{"formula": "iridium silicide IrSi", "sg": "Pnma", "case": "mode I cleavage on (100), MnP prototype, lattice b < a < c, step-terminated cut, 6.50 × 7.06 Å cell, cell angle 63°", "xc": "RPBE on rescaled r²SCAN geometries", "remark": "not checked against measurements", "relaxed work of separation (both faces together, for the lowest structure found in r2SCAN) [J/m²]": 4.37}
{"formula": "amorphous oxide with a metal composition of In:Ga:Zn = 1:4:1", "case": "Zn atom (bonded to 5 O; to 4 O without the defect; 3.18 Å from the defect) at an O vacancy (charge +2; the missing O was bonded to 2 Ga and 1 Zn; nearest metals Ga at 2.1 Å, Ga at 2.4 Å, Ga at 2.8 Å, Ga at 3.0 Å and Zn at 3.2 Å)", "xc": "r²SCAN", "remark": "not checked against measurements; a learned potential made the glass; without the cell's charged background, about 0.2 eV higher per unit of positive charge; with the core hole its sign may differ", "initial-state Zn 1s binding-energy shift (relative to its element's mean in the defect-free film) [eV]": 1.11, "initial-state Zn 1s binding-energy shift (relative to the same atom without the defect) [eV]": 0.40}
{"formula": "sodium-doped HfO2, monoclinic P21/c polymorph, 6.25% cation-site substitution, 4.69% of O sites vacant as compensation", "case": "fully relaxed Hf30Na2O61 supercell, one special quasi-random structure", "xc": "GGA-PBEsol", "mean static permittivity (at fixed strain)": 17.4, "lowest principal static permittivity (at fixed strain)": 15.0, "middle principal static permittivity (at fixed strain)": 18.3, "highest principal static permittivity (at fixed strain)": 18.9}
{"formula": "AlN(0001) slab with three F adatoms per four first-layer Al atoms", "case": "C atom (bonded to O and 2 C; one of 2 alike) of intact adsorbed acetylacetone (enol), adsorbed at an areal density of 1.00/nm²", "xc": "HSE06 ΔSCF on r²SCAN+rVV10 geometries", "remark": "not checked against measurements; the slab has an unscreened polarization field; a bond of the surface opens; less sure, as electrons probably drifted into a level that the hole pulls down", "core-level C 1s binding-energy shift (relative to C bonded to O and 2 C in gaseous Hacac, C-O 1.25 Å, C-C 1.43 to 1.50 Å) [eV]": 0.97}
{"formula": "rearranged form of amorphous Si3N4 with NH2 and NH, then modified (added HCl: 0.9 per nm²)", "case": "recoil ejection of Cl from the surface, kick along the outward normal to the Cl atom, which has 1 Cl-Si bond to the surface and lies 0.42 Å below the highest atom, 1.16 nm² cell at 0 K", "xc": "RPBE on r²SCAN geometries", "remark": "not checked against measurements; a learned potential made the glass", "frozen-atom removal energy (to take neutral Cl far away with every atom frozen) [eV]": 4.66}
{"formula": "an N vacancy near the interface of Al2SiO5 on GaN(0001)", "case": "1.5 Å into the GaN from interface 1, the Ga face, (0001), of GaN against Al2SiO5, at a site bonded to 4 Ga", "xc": "HSE", "remark": "one site in one model; the defect moves or rebonds away from this site; this method missed its lab check", "isotropic Ga-69 hyperfine coupling of the atom with the most spin (charge state +2) [MHz]": 4492.7}
{"formula": "OH-terminated 4H-SiC(0001) (one OH per surface Si atom)", "case": "band of the antisymmetric Hf-N stretch of N bonded to two C and Hf (mixed with the skeletal bend at N bonded to two C and Hf; rock of CH3 bonded to N; one mode per cell) at the reacting site after the step O-H* + Hf(NMe2)4 → O-Hf(NMe2)3* + HNMe2, 1.0 nm² surface cell", "xc": "r²SCAN+rVV10", "remark": "an idealized termination; the product may have lower forms; less sure, as it couples to atoms that were held", "harmonic wavenumber [cm-1]": 525, "harmonic wavenumber with D in place of H [cm-1]": 454}
{"formula": "amorphous InGaZnO4 with a low mass density of 5.53 g cm⁻³", "case": "O atom (bonded to 2 Ga and 1 Zn; 2.87 Å from the defect) at interstitial H (charge +1; as a hydroxyl; nearest metals Ga at 2.3 Å, Zn at 2.3 Å, Zn at 2.7 Å, Ga at 2.8 Å and In at 3.0 Å)", "xc": "HSE06 on r²SCAN geometries", "remark": "such values missed their lab check; a learned potential made the glass", "quadrupole coupling C_Q of ¹⁷O [MHz]": 5.57}